Calculated properties

With r²SCAN+rVV10, we obtain for CaBr2·6H2O [P321] a root mean square atomic displacement (Ca, ∥ c, 298 K) of 0.109 angstrom, a u_rms,⊥c(Ca, 298 K) of 0.121 angstrom, a root mean square atomic displacement (O, ∥ c, 298 K) of 0.161 angstrom, a u_rms,⊥c(O, 298 K) of 0.138 angstrom, a root mean square atomic displacement (H, ∥ c, 298 K) of 0.230 angstrom and a u_rms,⊥c(H, 298 K) of 0.197 angstrom.
With r2SCAN, we obtain for IrLiTeO6 [P-31c, No. 163] a density of states at the Fermi energy including spin-orbit interaction of 0.18 per eV per atom.
Calculations on O on N's site in Zr3N4 [Pnma] (site 4c at 0.01 0.25 0.77, in equilibrium with the phases into which the crystal would decompose) with r²SCAN with HSE06 band edges (remark: further charges may be stable) yield an energy of defect formation with the Fermi level at the gap centre of -0.44 eV.
With GW (G0W0@HSE06), we obtain for MgZrNi2Bi2 [I-42d] a calculated Eg of 0.44 eV.
With r²SCAN+rVV10, we obtain for PtCa2Sb2 [C2/m, No. 12] a (ρλ)_max (worst transport axis) of 78.9 ×10⁻¹⁶ Ω m².
Experimentally, Bi2Se3 (R-3m) has a band gap of 0.27 eV (tetradymite, 298 K). Calculations on rhombohedral Bi2Se3 [R-3m] with HSEsol yield a calculated Eg of 0.77 eV.
With r²SCAN+rVV10, we obtain for Ba7TeSe5 [Cmcm, No. 63] a calculated E_gap with SO coupling of 0.00 eV.
With r2SCAN, we obtain for Ir-193 Mossbauer data on ZnIrSc3 [Cmcm, No. 63] a quadrupole splitting ΔEQ of Ir of 0.37 mm/s, an electric field gradient Vzz at Ir of 2.23 ×10²¹ V/m² and an electric field gradient asymmetry η at the iridium nucleus of 0.71.
With r²SCAN+rVV10, we obtain for VFeSe3 [P21, No. 4] an electric field gradient Vzz at Fe of 4.15 ×10²¹ V/m², an electric field gradient asymmetry η at the iron nucleus of 0.35, an electric field gradient Vzz at V of -5.45 ×10²¹ V/m², an electric field gradient asymmetry η at the vanadium nucleus of 0.78, a magnitude of the V quadrupole coupling constant of 6.85 MHz and a highest nuclear quadrupole resonance frequency of vanadium of 1.37 MHz.
With r²SCAN+U shifted to the HSE06 gap, we obtain for GaNiTeO6 [P-31c, No. 163] a photon energy at which the direct absorption coefficient reaches 10 μm⁻¹ of 1.24 eV and an α_dir(589 nm) of 29 per μm.
With r²SCAN with spin–orbit coupling, we obtain for Ti5CrRu4 [P4/mmm] an orbital moment per Cr atom (M ∥ c) of -0.010 Bohr magnetons and an orbital moment μL of Cr for spins parallel to the a axis of -0.008 Bohr magnetons.
Calculations on the carbon interstitial in amorphous Si42.86N57.14 with HSE06 (remark: this method missed its lab check in oxides; a learned potential made the glass; only 2 of 6 sites gave a value) yield a σ of the vertical level E − EV over sites, q = -3 → -2 of 0.29 eV.
With r²SCAN+rVV10, we obtain for Na2UPuTe4 [P2/m] an average Bader volume of Na of 10.2 Å^3, an average Bader volume of U of 24.1 Å^3, an average Bader volume of Pu of 23.5 Å^3 and an average Bader volume of Te of 48.1 Å^3.
With r2SCAN, we obtain for Au-197 Mossbauer data on InAuRhMg [P4mm, No. 99] a quadrupole splitting ΔEQ of Au of -0.88 mm/s, an electric field gradient Vzz at Au of -8.33 ×10²¹ V/m² and an electric field gradient asymmetry η at the gold nucleus of 0.00.
Calculations on MnCrV2 [Fm-3m, No. 225] with r2SCAN yield an elastic stiffness constant C12 of 46.7 GPa and an elastic stiffness constant C44 of 39.4 GPa.
With r2SCAN, we obtain for ZnNaHSe [R-3m, No. 166] (300 K) a 4ph percentage of the scattering rate of heat-carrying modes of 11 and a wave-like tunneling share of κL in percent of 7.
With r²SCAN with spin–orbit coupling, we obtain for BaSbSe2F [P-1, No. 2] (remark: The undoped crystal's own electrons and holes change the coefficient by 10 μV/K or more up to 10¹⁸ per cm³ at 900 K, and the second set's often at heavier doping and lower temperature too. Those values hang on the gap, and on giving electrons and holes the same relaxation time. r2SCAN usually makes a gap too narrow. HSE06 gives these bands a gap of 1.77 eV) a σ3/τ (undoped, 900 K) of 2.1e-05 ×10¹⁸ per Ω m s.
With r2SCAN, we obtain for Ir-193 Mossbauer data on Zn16IrSc2 [R3m, No. 160] a quadrupole splitting ΔEQ of Ir of -0.18 mm/s, an electric field gradient Vzz at Ir of -1.20 ×10²¹ V/m² and an electric field gradient asymmetry η at the iridium nucleus of 0.00.
With r²SCAN with spin–orbit coupling, we obtain for VMn2Pd6 [Fmmm] a MAE per unit volume of 0.027 MJ/m³ and a magnetocrystalline energy of 0.0074 meV per magnetic atom.
With r2SCAN, we obtain for Ir-193 Mossbauer data on Ir2Sc2La [I4/mmm, No. 139] a quadrupole splitting ΔEQ of Ir of -4.11 mm/s, an electric field gradient Vzz at Ir of -26.6 ×10²¹ V/m² and an electric field gradient asymmetry η at the iridium nucleus of 0.00.
Calculations on Pd3IrSr2As4 [P-4m2, No. 115] with r2SCAN yield an electric field gradient Vzz at Ir of -5.52 ×10²¹ V/m² and an electric field gradient asymmetry η at the iridium nucleus of 0.00.
With HSE06 with spin–orbit coupling, we obtain for SnY4Te4 [C2/m, No. 12] an undoped thermopower S at 600 K with relaxation time inversely proportional to the DOS of -2 uV/K.
With r²SCAN with spin–orbit coupling, we obtain for CrRaF6 [C2/m, No. 12] an orbital moment per Cr atom for M ∥ [0.54 0 1] of -0.042 Bohr magnetons.
With r²SCAN+rVV10 with HSE06 band edges, we obtain for interstitial oxygen in magnesium telluromolybdate [P21212, No. 18] (growth conditions giving the lowest defect formation energy) a defect formation energy at the valence band maximum (q = +2) of 0.51 eV and a defect formation energy at the valence band maximum (q = +1) of 1.25 eV.
With r²SCAN+rVV10, we obtain for CaAu2Cl8 [C2/c] an electric field gradient Vzz at Au of 2.61 ×10²¹ V/m² and an electric field gradient asymmetry η at the gold nucleus of 0.70.
Calculations on U2BaS5 [I4/mcm, No. 140] with r2SCAN yield an E_form of -2.02 eV atom⁻¹.
Calculations on CuMg4Sc5 [P4/mmm, No. 123] with r2SCAN yield a mean-field ordering temperature of 70 K.
Calculations on barium dodecahydro-closo-dodecaborate [P31c, No. 159] (600 K) with r2SCAN yield a lattice contribution to the thermal conductivity of 0.83 W m-1 K-1, an isotopically pure κph of 0.83 W m-1 K-1, a lattice thermal conductivity at a grain size of 100 nm of 0.74 W m-1 K-1, a thermal diffusivity due to phonons of 0.33 mm²/s and a Cv-weighted anharmonic phonon linewidth as % of frequency of 2.1.
Calculations on Pnnm CuSe2(010) on P3121 GeO2(10-10) with r²SCAN+rVV10 with HSE06 band edges (remark: this method failed a lab check: a barrier's change between two metals on one substrate) yield a φBn of 1.66 eV and a φBp of 3.77 eV.
With r²SCAN+rVV10, we obtain for the TiN(001)/Ca(001) interface an angle of contact of 20 deg.
With r2SCAN, we obtain for the 197Au Mössbauer spectrum of AuGeSe [Pca21] a quadrupole splitting ΔEQ of Au of -0.58 mm/s, an electric field gradient Vzz at Au of -5.34 ×10²¹ V/m² and an electric field gradient asymmetry η at the gold nucleus of 0.41.
Calculations on Zn2Na3KGe2 [Pm, No. 6] with r2SCAN yield an electric field gradient asymmetry η at the zinc nucleus of 0.07.